Simulation summary

| formula | space group | system | method | remark | result |
|---|---|---|---|---|---|
| the reaction CHNC* → CH* + CN* on Al/Ru-terminated RuAl(110) | - | - | rev-vdW-DF2 | - | stretched N-C bond length in the TS geometry (bond breaking) 1.76 Å; imaginary frequency of the transition state (magnitude, rigid slab) 485 cm-1; net Bader charge on the adsorbate in the activated complex -1.35 e; zero-point vibrational energy correction to the forward reaction barrier -0.06 eV |
| amorphous multicomponent oxide with In, Ga and Zn cations in a mole ratio of 2:1:3 | - | In atom (bonded to 6 O; 3.21 Å from the defect) at an O vacancy holding two H (charge +2; as one H on metal and a hydroxyl; the missing O was bonded to 2 In and 2 Zn; nearest metals In at 2.1 Å, In at 2.2 Å, Zn at 2.6 Å, Zn at 3.1 Å and Zn at 3.2 Å) | HSE06 on r2SCAN geometries | such values missed their lab check, which had only other elements; a learned potential made the glass | nuclear quadrupole interaction constant C_Q(¹¹⁵In) 288 MHz |
| amorphous GaZnO_x (Ga/Zn = 2/1) | - | O atom (bonded to 2 Ga and 1 Zn; 3.40 Å from the defect) at interstitial H (charge -1; as a hydroxyl; nearest metals Ga at 2.5 Å, Zn at 2.5 Å, Zn at 2.5 Å, Zn at 2.6 Å and Ga at 2.7 Å) | DFT-r2SCAN | not checked against measurements; a learned potential made the glass; metals trap two of the electrons; includes a lasting rearrangement of the glass; without the cell's charged background, about 0.2 eV higher per unit of positive charge; with the core hole its sign may differ | ΔE$_{B}$(O 1s, initial state) with respect to the pristine-film O average 0.13 eV; ΔE$_{B}$(O 1s, initial state) with respect to the same site in the defect-free cell 0.10 eV |
| amorphous-phase ZrF$_{4}$ | - | reaction Zr* + 4 F* + 4 H2(g) → Zr vacancy + ZrH4(g) + 4 HF(g) at a top Zr atom (originally bonded to 6 F), periodic surface cell, 1.39 nm² in area | HSE06-D3(BJ)//r2SCAN+rVV10 | r2SCAN+rVV10 missed its lab check on which materials etch; one site of one small amorphous model | overall energy of reaction per atom etched 11.67 eV |
| CH adsorbed on Al-terminated Al3Ti(110) precovered with 10.7 N per nm² | - | 1.4 nm² cell | RPBE//rev-vdW-DF2 | the same calculation in rev-vdW-DF2 missed its lab check on clean surfaces; the surface itself rearranges; the layer rearranges into a higher form than its reference, and a lower one may exist | ΔE$_{form}$ (ref. CH$_{4}$(g) and H$_{2}$(g)) 1.56 eV; change in adsorption energy relative to the clean surface (positive = weaker binding) -0.10 eV |
| hydroxylated rutile SnO2(110), with 4.7 terminal OH and 4.7 bridging OH per nm² | - | reaction O-H* + Sn(OtBu)4 → O-Sn(OtBu)3* + tBuOH (first ligand exchange), 1.29 nm² cell | RPBE//r2SCAN+rVV10 | not checked against measurements; crowded by its periodic images; sensitive to the slab's thickness | precursor-state adsorption energy before reaction (negative = bound) 2.00 eV |
| magnesium and tungsten co-doped Hf$_{0.5}$Zr$_{0.5}$O$_{2}$, antipolar orthorhombic phase (Pbca), at 3.12% and 3.12% of cation sites, respectively | - | zero stress, one Hf$_{15}$Zr$_{15}$MgWO$_{64}$ special quasirandom structure (SQS) | DFT (LDA) | not checked against measurements | shortest cell edge in the pseudocubic setting 4.960 Å; intermediate pseudocubic lattice constant 5.011 Å; length of the longest pseudocubic cell edge 5.182 Å |
| WOCl4 adsorbed on bare CoSi2(111), ending in a Si-Co-Si trilayer | - | coverage 0.91 per nm², reacted: split into WOCl2 (on Co and Si), Cl (on Si) and Cl (on Co and Si), 2 W-Cl bonds opened | rev-vdW-DF2 | not checked against measurements; other products may be lower | reactive adsorption energy E$_{ads}$ vs. gas-phase adsorbate (more negative = stronger binding) -3.28 eV |
| amorphous multicomponent oxide with In, Ga and Zn cations in a mole ratio of 5:1:3 | - | Zn atom (bonded to 4 O; 3.14 Å from the defect) at an O vacancy holding two H (charge 0; as two H on metals; the missing O was bonded to 2 In, 1 Ga and 1 Zn; nearest metals Zn at 2.1 Å, Ga at 2.1 Å, In at 2.2 Å, In at 2.3 Å and In at 3.4 Å) | LAK on r2SCAN geometries | such values missed their lab check; a learned potential made the glass; the sign means little, as η is near 1 | C_Q (e²qQ/h) of ⁶⁷Zn -29.5 MHz |
| RhH(CO)$_{4}$(ads) → Rh(CO)$_{4}$(ads) + H(ads) on Rh(111) at a H precoverage of 9.9 nm⁻² | - | slab area 1.01 × 10⁻¹⁴ cm² per cell | optB88-vdW//rev-vdW-DF2 | the same calculation in rev-vdW-DF2 missed its lab check on clean surfaces' barriers; an adsorbed state may be short-lived; it may split as it lands | activation energy from the adsorbed reactant 0.02 eV |
| GaN(10-10), with one F on each top Ga and one H on each top N | - | band of the antisymmetric Ga-N stretch of NH bonded to three Ga (11 modes per cell), 1.0 nm² cell | DFT-PBEsol | less sure, as it couples to atoms that were held | intensity-weighted mean harmonic frequency 575 cm-1 |
| AlH(CH3) adsorbed on Al-terminated θ-CuAl2(001) precovered with 2.2 Me-amd per nm² | - | 1.83 nm² cell, Me-amd: N,N'-dimethylacetamidinate | rev-vdW-DF2 | this method missed its lab check on clean surfaces; the layer has a lower arrangement that the search missed; the clean surface's cell may differ in width | change in adsorption energy relative to the clean surface (positive = weaker binding) -0.17 eV |
| a free-standing (110) film of 6 cation layers cut from tetragonal (P42/nmc) HfO2 | - | indexed on a 3.6 × 3.6 × 5.2 Å cell, with 1 × (O replaced by NH) on each face per 26 Å² cell | r2SCAN+rVV10 | not checked against measurements; the film left that phase as it relaxed, and what it became depends on the search | bulk-referenced out-of-plane strain between cation planes 1 and 2 (labeled from the surface, two-face average) 4.2 %; bulk-referenced out-of-plane strain between cation planes 2 and 3 (labeled from the surface, two-face average) 4.7 %; bulk-referenced out-of-plane strain between cation planes 3 and 4 (labeled from the surface, two-face average) 4.4 % |
| SiI$_{3}$OCH(CH$_{3}$)$_{2}$* dissociation to CH$_{3}$CH(CH$_{3}$)O* and SiI$_{3}$* on the silicon-terminated (021) surface of C49-phase TiSi$_{2}$ (a < c < b setting) | - | - | RPBE//rev-vdW-DF2 | not checked against measurements; the surface itself rearranges; an adsorbate has partly split | ΔE$_{rxn}$ (species adsorbed separately) -0.57 eV |
| CdTe (space group F-43m) doped with 4.5×10²⁰ cm⁻³ Br occupying 3.12% of the Te sublattice | - | ordered doping with neutral centers, lattice parameters constrained to undoped r2SCAN+rVV10 values, excluding spin-orbit coupling | HSE06 on r2SCAN geometries | not checked against measurements; the sampled k-points may miss some valleys | ε$_{F}$ − ε$_{c}$ for the undoped host with a jellium background at matched electron concentration 1.051 eV |
| amorphous GaZnO_x (Ga/Zn = 1/5) | - | mean spectrum of 8 random O atoms, pristine structure from quench run 1, 1 eV line broadening, absolute energy scale set by the measured peak of ZnO | r2SCAN with half a core hole | not checked against measurements; a learned potential made the glass | absolute height of the 1st of 2 peaks in the oxygen K-edge absorption spectrum 1.10 Mb; O K-edge XAS intensity at the top of peak 2 of 2 (as a cross section) 1.22 Mb |
| Ga$_{2}$O$_{3}$ (amorphous) | - | O atom (bonded to 3 Ga; 3.87 Å from the defect) at interstitial H (charge -1; as a hydroxyl; nearest metals Ga at 2.4 Å, Ga at 2.4 Å, Ga at 2.6 Å, Ga at 2.6 Å and Ga at 2.6 Å) | DFT-r2SCAN | not checked against measurements; a learned potential made the glass; metals trap two of the electrons; includes a lasting rearrangement of the glass; without the cell's charged background, about 0.2 eV higher per unit of positive charge; with the core hole its sign may differ | ΔE$_{B}$(O 1s, initial state) with respect to the pristine-film O average 0.44 eV; ΔE$_{B}$(O 1s, initial state) with respect to the same site in the defect-free cell 0.01 eV |
| α-cristobalite SiO$_{2}$(101) with a single-silanol density of 4.9 nm⁻² | - | band of the Si-O stretch of OH bonded to Si (mixed with the motion of the slab's own bonds; bend of OH bonded to Si; 7 modes per cell) at the reacting site after the step O-H* + RuCpEt(CO)2 → O-Ru(C5H5)(CO)2* + C2H6, computational cell 1.6 nm² in area | DFT-PBEsol | such values missed their lab check in r2SCAN+rVV10; the product may have lower forms | intensity-weighted mean harmonic frequency 904 cm-1 |
| fluorinated bixbyite In2O3(111), with 3.4 bridging F per nm² | - | F atom (in F5Mo; bonded to Mo; one of 3 alike) of reacted MoF6 (split into F5MoO (with O from the slab, on In) and F (on In)), coverage 0.56 per nm² | r2SCAN ΔSCF on r2SCAN+rVV10 geometries | not checked against measurements; other products may be lower | F 1s CLS in the initial-state approximation, relative to F bonded to Mo in isolated MoF$_{6}$ molecules -0.78 eV |
| I* + NH$_{3}$* → HI* + NH$_{2}$* on Si-terminated Mo$_{5}$Si$_{3}$(110) | - | - | RPBE//rev-vdW-DF2 | - | E$_{a}$ relative to separately adsorbed reactants 1.97 eV |
| monoclinic ZrO2 | P21/c | La on Zr's site next to a vacancy of O, charge 0, spin 1/2, on the O site with 3 Zr at a mean 2.09 Å, about C1 symmetry, nucleus: Zr with 6 O at 2.07 to 2.17 Å, 3.6 Å from the atom with the most spin | PBEsol on HSE06 geometries | not checked against measurements | quadrupole interaction constant eQV_zz/h for zirconium-91 -55.0 MHz |
| a-InGaZnO$_{4}$ (cooling rate 3 K/ps) | - | O atom (bonded to 2 In and 1 Zn; to 2 In and 2 Zn without the defect; 1.69 Å from the defect) at an O vacancy (charge +2; the missing O was bonded to 2 In and 2 Zn; nearest metals Zn at 2.1 Å, In at 2.2 Å, In at 2.3 Å, Zn at 2.5 Å and Ga at 2.7 Å) | DFT-r2SCAN | not checked against measurements; a learned potential made the glass; includes a lasting rearrangement of the glass; without the cell's charged background, about 0.2 eV higher per unit of positive charge; with the core hole its sign may differ | ΔE$_{B}$(O 1s, initial state) with respect to the pristine-film O average -0.48 eV; ΔE$_{B}$(O 1s, initial state) with respect to the same site in the defect-free cell -0.40 eV |
| Si-H bond breaking of Si(GeH$_{3}$)$_{3}$-H, modeling SiGe, by water with the help of H$_{3}$PO$_{4}$ in aqueous medium | - | adduct-free direct pathway, 1 M etchant, 3 added explicit waters | ωB97M-V/SMD//B3LYP-D4 | this method missed its lab check | ΔE$_{elec}$ of the reactant complex vs. separated reactants -29.7 kJ/mol; relative electronic energy of the saddle point, Si-O formation, Si-H rupture and 4 H transfers, referenced to the infinitely separated reactants 93.5 kJ/mol; electronic energy ΔE of the product complex referenced to the free reactants -45.4 kJ/mol |
| amorphous phase of Zr$_{2}$Al$_{2}$O$_{7}$ | - | reaction Zr-O + H2 → Zr-H + H-O of one molecule with one Zr-O bond, for a single typical 2.17 Å bond, target Zr 7-fold coordinated by O, leaving O attached to 1 Al and 2 Zr at 97° and 107° to the bond | r2SCAN+rVV10 | barely checked against measurements; a learned potential made the glass; other bonds change too; probably about 0.2 eV too low, to judge by coupled cluster on molecules; the search is unsure in glasses with a metal; the attacked bond doesn't fully break | TS energy (relative to the isolated molecule and bare glass) 2.27 eV; E$_{act}$ with respect to the molecule's most favorable state next to the bond 1.74 eV |
| amorphous InZnO_x (In/Zn = 1/3) | - | In atom (bonded to 5 O; 3.64 Å from the defect) at an O vacancy holding one H (charge +1; as H on metal; the missing O was bonded to 3 In and 1 Zn; nearest metals In at 2.0 Å, In at 2.3 Å, Zn at 2.6 Å, In at 2.7 Å and In at 3.6 Å) | HSE06 on r2SCAN geometries | such values missed their lab check, which had only other elements; a learned potential made the glass | nuclear quadrupole interaction constant C_Q(¹¹⁵In) 327 MHz |
| isolated Ta atom on suspended defect-free single-layer 2H-WSe$_{2}$, strained 4% biaxially in tension | - | - | RPBE on r2SCAN+rVV10 geometries | not checked against measurements; may not be converged | E$_{b}$ for penetration through the sheet, from the most stable site 4.03 eV |
| Ta$_{2}$C | P$\bar{3}$m1 | Rh on the Ta site, element-rich limits at μ$_{i}$ = μ$_{i}$(pure element) or where a vacancy formation energy reaches zero, other compounds neglected | optB86b-vdW on r2SCAN geometries | not checked against measurements | defect formation energy of dissolved Rh, Ta-rich chemical potentials, bulk Rh reference 1.80 eV; defect formation energy of dissolved Rh, C-rich chemical potentials, bulk Rh reference 0.81 eV |
| an Al vacancy near the interface of pseudomorphic Al0.5Ga0.5N on GaN(0001) | - | 6.0 Å into the Al0.5Ga0.5N from interface 2, the N face, (000-1), of GaN against Al0.5Ga0.5N, at a site bonded to 4 N | DFT-HSE06 | one site in one model; a broken-symmetry spin state | net spin magnetic moment in charge state +1 0.00 Bohr magnetons; nearest N–N spacing across the vacancy for q = +1 3.54 Å; maximum on-site spin moment from Hirshfeld partitioning, on N, charge state +1 0.76 Bohr magnetons |
| Ni2Al3 | P-3m1 | Re migration by the vacancy mechanism, on Al's site, paired with a vacancy of Al | DFT-r2SCAN | this method missed its lab check | diffusion activation energy at constant vacancy concentration 1.11 eV |
| gaseous B(NMe3) | - | name: (trimethylamine)boron | G0W0@ωB97X-D3(BJ)//ωB97X-D3(BJ) | not checked against measurements | electron binding energy of occupied level 13, numbered downward from the highest with degenerate levels taken together 30.3 eV |
| amorphous multicomponent oxide with In, Ga and Zn cations in a mole ratio of 1:4:1 | - | O atom (bonded to 1 In, 1 Ga and 1 Zn; 3.96 Å from the defect) at interstitial H (charge +1; as a hydroxyl; nearest metals Ga at 2.4 Å, Zn at 2.5 Å, In at 2.6 Å, In at 2.8 Å and Zn at 3.4 Å) | LAK on r2SCAN geometries | such values missed their lab check; a learned potential made the glass | NQCC C_Q for ¹⁷O 5.28 MHz |
| gaseous Hf(OiPr) | - | name: isopropoxohafnium | G0W0@ωB97X-D3(BJ)//ωB97X-D3(BJ) | not checked against measurements | electron binding energy of occupied level 13, numbered downward from the highest with degenerate levels taken together 24.6 eV; electron binding energy of occupied level 14, numbered downward from the highest with degenerate levels taken together 30.3 eV; electron binding energy of occupied level 15, numbered downward from the highest with degenerate levels taken together 39.8 eV |